Relaxed structures from a DFT study of Sn on Ag's site at the 1/2⟨110⟩ edge dislocation in Ag (Fm-3m)

They can include metastable forms and reference structures, such as a clean host or a free molecule. Learned potentials proposed many of the starting structures, and made any amorphous part.

The defect in the perfect supercell (Ag287Sn), relaxed in PBEsol with the first 48 atoms held:
288
Lattice="22.9323 0 0 11.4661 21.0646 0 0 0 9.93" pbc="T T T"
Ag 5.733 7.022 0
Ag 8.6 7.022 0
Ag 11.466 7.022 0
Ag 14.333 7.022 0
Ag 10.033 2.341 0.828
Ag 18.633 9.362 0.828
Ag 21.499 9.362 0.828
Ag 24.366 9.362 0.828
Ag 21.499 16.384 0.828
Ag 8.6 4.681 1.655
Ag 11.466 4.681 1.655
Ag 20.066 11.703 1.655
Ag 22.932 11.703 1.655
Ag 10.033 0 2.483
Ag 7.166 7.022 2.483
Ag 10.033 7.022 2.483
Ag 12.899 7.022 2.483
Ag 21.499 14.043 2.483
Ag 17.199 9.362 3.31
Ag 20.066 9.362 3.31
Ag 22.932 9.362 3.31
Ag 25.799 9.362 3.31
Ag 10.033 4.681 4.138
Ag 21.499 11.703 4.138
Ag 5.733 7.022 4.965
Ag 8.6 7.022 4.965
Ag 11.466 7.022 4.965
Ag 14.333 7.022 4.965
Ag 10.033 2.341 5.793
Ag 18.633 9.362 5.793
Ag 21.499 9.362 5.793
Ag 24.366 9.362 5.793
Ag 21.499 16.384 5.793
Ag 8.6 4.681 6.62
Ag 11.466 4.681 6.62
Ag 20.066 11.703 6.62
Ag 22.932 11.703 6.62
Ag 10.033 0 7.448
Ag 7.166 7.022 7.448
Ag 10.033 7.022 7.448
Ag 12.899 7.022 7.448
Ag 21.499 14.043 7.448
Ag 17.199 9.362 8.275
Ag 20.066 9.362 8.275
Ag 22.932 9.362 8.275
Ag 25.799 9.362 8.275
Ag 10.033 4.681 9.103
Ag 21.499 11.703 9.103
Ag 0.019 0.03 0.001
Ag 2.877 0.004 0
Ag 5.738 0.002 0.001
Ag 8.601 0.002 0.001
Ag 11.463 0.001 0.002
Ag 14.324 0.002 0.004
Ag 17.185 0.006 0.003
Ag 20.044 0.031 0.002
Ag 17.198 7.024 0
Ag 25.8 7.024 -0.001
Ag 8.598 14.031 0.008
Ag 11.47 14.031 0.006
Ag 22.93 14.043 0
Ag 25.796 14.043 0
Ag 28.662 14.04 0.002
Ag 4.304 2.343 0.828
Ag 7.168 2.342 0.827
Ag 12.896 2.342 0.831
Ag 15.759 2.344 0.832
Ag 1.438 2.351 0.825
Ag 18.623 2.352 0.827
Ag 21.497 2.355 0.821
Ag 7.166 9.36 0.83
Ag 10.033 9.358 0.831
Ag 12.9 9.36 0.83
Ag 15.766 9.363 0.828
Ag 27.232 9.364 0.828
Ag 12.912 16.376 0.835
Ag 15.773 16.384 0.824
Ag 18.637 16.384 0.825
Ag 24.362 16.383 0.825
Ag 27.225 16.384 0.828
Ag 30.084 16.376 0.837
Ag 10.034 16.355 0.855
Ag 2.869 4.684 1.655
Ag 5.735 4.682 1.655
Ag 14.33 4.683 1.657
Ag 17.196 4.684 1.656
Ag 20.064 4.689 1.651
Ag 22.933 4.689 1.651
Ag 8.599 11.697 1.661
Ag 11.466 11.698 1.66
Ag 14.332 11.703 1.656
Ag 17.2 11.703 1.653
Ag 25.798 11.702 1.655
Ag 28.665 11.703 1.656
Ag 11.485 18.726 1.68
Ag 14.346 18.727 1.656
Ag 17.206 18.726 1.655
Ag 20.068 18.725 1.655
Ag 22.93 18.724 1.655
Ag 25.791 18.725 1.657
Ag 28.649 18.728 1.66
Ag 31.509 18.727 1.682
Ag 1.442 0.005 2.478
Ag 4.309 0.002 2.485
Ag 7.17 0.002 2.484
Ag 12.893 0.002 2.487
Ag 15.753 0.004 2.488
Ag 18.619 0.007 2.483
Ag 21.498 0.011 2.479
Ag 4.301 7.023 2.482
Ag 15.765 7.023 2.482
Ag 18.631 7.024 2.482
Ag 21.498 7.026 2.48
Ag 24.366 7.024 2.482
Ag 10.034 14.034 2.497
Ag 12.9 14.041 2.487
Ag 15.768 14.043 2.478
Ag 18.634 14.042 2.48
Ag 24.364 14.042 2.481
Ag 27.23 14.044 2.482
Ag 30.099 14.041 2.489
Ag 2.871 2.341 3.311
Ag 5.736 2.342 3.312
Ag 8.6 2.342 3.311
Ag 11.463 2.342 3.313
Ag 14.327 2.344 3.315
Ag 17.192 2.344 3.313
Ag 20.062 2.346 3.301
Ag 22.933 2.345 3.302
Ag 5.733 9.363 3.311
Ag 8.6 9.361 3.313
Ag 11.466 9.361 3.313
Ag 14.332 9.362 3.311
Ag 11.47 16.381 3.323
Ag 14.342 16.383 3.31
Ag 17.206 16.383 3.305
Ag 20.069 16.383 3.308
Ag 22.931 16.383 3.31
Ag 25.794 16.383 3.308
Ag 28.658 16.384 3.314
Ag 31.528 16.382 3.323
Ag 4.302 4.681 4.138
Ag 7.168 4.682 4.138
Ag 12.897 4.683 4.139
Ag 15.763 4.683 4.139
Ag 18.632 4.683 4.135
Ag 21.499 4.686 4.13
Ag 24.366 4.682 4.135
Ag 7.166 11.702 4.14
Ag 10.033 11.698 4.145
Ag 12.9 11.701 4.141
Ag 15.769 11.701 4.136
Ag 18.635 11.701 4.136
Ag 24.364 11.701 4.137
Ag 27.23 11.703 4.137
Ag 12.913 18.723 4.136
Ag 15.777 18.724 4.136
Ag 18.638 18.725 4.137
Ag 21.499 18.724 4.138
Ag 24.36 18.724 4.139
Ag 27.221 18.725 4.139
Ag 30.085 18.725 4.139
Ag 32.965 18.724 4.137
Ag 0.004 0.003 4.952
Ag 2.874 0 4.961
Ag 5.738 0.001 4.968
Ag 8.601 0.001 4.966
Ag 11.463 0.001 4.968
Ag 14.326 0.001 4.971
Ag 17.19 0.001 4.966
Ag 20.062 0.004 4.952
Ag 17.2 7.022 4.965
Ag 20.066 7.024 4.962
Ag 22.932 7.024 4.962
Ag 25.799 7.021 4.964
Ag 8.599 14.039 4.974
Ag 11.47 14.039 4.974
Ag 14.34 14.04 4.962
Ag 17.205 14.04 4.96
Ag 20.069 14.042 4.963
Ag 22.932 14.042 4.965
Ag 25.796 14.042 4.963
Ag 28.661 14.043 4.965
Ag 1.433 2.343 5.787
Ag 4.302 2.34 5.794
Ag 7.168 2.342 5.795
Ag 12.898 2.342 5.796
Ag 15.764 2.341 5.797
Ag 18.632 2.342 5.788
Ag 21.498 2.35 5.778
Ag 7.166 9.36 5.794
Ag 10.034 9.358 5.795
Ag 12.901 9.36 5.794
Ag 15.767 9.361 5.793
Ag 27.231 9.361 5.793
Ag 10.034 16.374 5.796
Ag 12.913 16.377 5.792
Ag 15.779 16.38 5.787
Ag 18.639 16.382 5.789
Ag 24.362 16.382 5.792
Ag 27.223 16.382 5.791
Ag 30.09 16.379 5.797
Ag 2.868 4.681 6.619
Ag 5.734 4.681 6.621
Ag 14.332 4.681 6.622
Ag 17.2 4.681 6.619
Ag 20.066 4.686 6.615
Ag 22.933 4.687 6.615
Ag 8.599 11.695 6.624
Ag 11.468 11.695 6.625
Ag 14.336 11.7 6.62
Ag 17.202 11.701 6.618
Ag 25.797 11.702 6.62
Ag 28.663 11.7 6.621
Ag 11.489 18.722 6.593
Ag 14.349 18.721 6.616
Ag 17.208 18.724 6.619
Ag 20.069 18.725 6.621
Ag 22.93 18.724 6.621
Ag 25.792 18.723 6.621
Ag 28.652 18.722 6.62
Ag 31.513 18.723 6.595
Ag 1.448 0.008 7.438
Ag 4.307 0 7.447
Ag 18.62 0.008 7.44
Ag 21.499 0.029 7.42
Ag 4.3 7.02 7.447
Ag 15.766 7.021 7.447
Ag 18.632 7.024 7.445
Ag 21.499 7.026 7.444
Ag 24.367 7.024 7.445
Ag 12.909 14.033 7.449
Ag 15.773 14.04 7.444
Ag 18.637 14.042 7.444
Ag 24.363 14.042 7.448
Ag 27.228 14.041 7.447
Ag 7.17 0.002 7.45
Ag 12.895 0 7.451
Ag 15.759 0 7.452
Ag 10.035 14.029 7.454
Ag 30.093 14.033 7.451
Ag 2.87 2.344 8.273
Ag 5.735 2.341 8.275
Ag 8.601 2.341 8.275
Ag 11.466 2.341 8.277
Ag 14.331 2.341 8.28
Ag 17.196 2.343 8.277
Ag 20.062 2.353 8.269
Ag 22.933 2.353 8.267
Ag 5.731 9.36 8.276
Ag 8.599 9.357 8.277
Ag 11.467 9.358 8.277
Ag 14.334 9.361 8.276
Ag 11.487 16.353 8.273
Ag 14.347 16.378 8.272
Ag 17.208 16.382 8.271
Ag 20.069 16.383 8.274
Ag 22.931 16.383 8.275
Ag 25.794 16.382 8.274
Ag 28.654 16.38 8.276
Ag 31.513 16.353 8.274
Ag 4.301 4.681 9.103
Ag 7.167 4.681 9.102
Ag 12.899 4.681 9.104
Ag 15.765 4.682 9.103
Ag 18.631 4.688 9.1
Ag 21.499 4.692 9.098
Ag 24.367 4.687 9.1
Ag 7.165 11.697 9.106
Ag 10.033 11.692 9.108
Ag 12.901 11.696 9.106
Ag 15.767 11.702 9.102
Ag 18.633 11.702 9.102
Ag 24.365 11.703 9.103
Ag 27.231 11.703 9.102
Ag 12.938 18.724 9.101
Ag 15.78 18.725 9.101
Ag 18.638 18.725 9.103
Ag 21.499 18.724 9.103
Ag 24.36 18.724 9.103
Ag 27.218 18.724 9.104
Ag 30.06 18.725 9.104
Sn 32.965 18.725 9.102
Ag 20.065 7.026 9.928
Ag 22.933 7.027 9.928
Ag 14.336 14.041 9.929
Ag 17.201 14.043 9.926
Ag 20.066 14.043 9.929
